We ran PBEsol on CdS3Se3Zn5 (#146) (superlattice with 2/2 periodicity) and found that its hole mass (harmonic mean over directions) is 0.322 m_e.